DFT results

K$_5$AgAs$_2$ (R$\bar{3}$m, #166), on the lattice of Rb5AgAs2; PBEsol (remark: doubtful); directionally averaged hole effective mass (harmonic mean) 1.061 m0
Mg3HgSe2Te2 (Amm2); LDA; directionally averaged hole effective mass (harmonic mean) 0.238 m0
layered perovskite Sr$_2$Nb$_2$O$_7$ (Cmc2$_1$, #36), -1.6% uniaxial strain along [001]; PBEsol (remark: doubtful); directionally averaged hole effective mass (harmonic mean) 2.541 m0
Ba$_3$MgTa$_2$S$_9$ (P$\bar{3}$m1, #164); LDA (remark: doubtful: the gap is so narrow that the bands may be inverted); directionally averaged hole effective mass (harmonic mean) 0.556 m0
SrB2S4 (R-3), +1% biaxial strain in the (0001) plane; PBEsol; directionally averaged hole effective mass (harmonic mean) 1.588 m0; ΔE vs. the undeformed cell 1.089 meV/atom; average in-plane stress (tensile positive) 1.000 GPa
Mo$_3$S$_5$Se (P3m1, #156); GFN1-xTB (tight binding) (remark: doubtful: it relaxed to a cell whose proportions differ from the given one's by over 8%); directionally averaged hole effective mass (harmonic mean) 1.037 m0; isotropic shear modulus μ (Hill approximation) 26.24 GPa; E$_{Hill}$ 67.23 GPa; elastic stiffness constant C$_{11}$ 146.9 GPa; elastic stiffness constant C$_{12}$ 40.95 GPa
Bi$_2$Sb$_4$O$_8$BrCl (I4/mmm, #139); r2SCAN; directionally averaged hole effective mass (harmonic mean) 0.777 m0; isotropic shear modulus μ (Hill approximation) 38.00 GPa; E$_{Hill}$ 97.78 GPa; elastic stiffness constant C$_{11}$ 216.3 GPa; elastic stiffness constant C$_{12}$ 42.35 GPa
PbSnS2 (Amm2), -1% biaxial strain in the (001) plane; r2SCAN (remark: doubtful); directionally averaged hole effective mass (harmonic mean) 0.209 m0
hexagonal LiO; GLLB-SC (remark: doubtful); directionally averaged hole effective mass (harmonic mean) 2.081 m0
CH$_7$N$_7$O$_4$ (Pc, #7), -2% biaxial strain in the (001) plane; HISS (remark: doubtful); directionally averaged hole effective mass (harmonic mean) 3.858 m0
NaLi$_2$Rh$_3$S$_6$ (R$\bar{3}$, #148); r2SCAN; directionally averaged hole effective mass (harmonic mean) 1.332 m0
Sb$_7$O$_5$F$_{11}$ (C2, #5), at 2.5 GPa; r2SCAN (remark: doubtful); directionally averaged hole effective mass (harmonic mean) 3.968 m0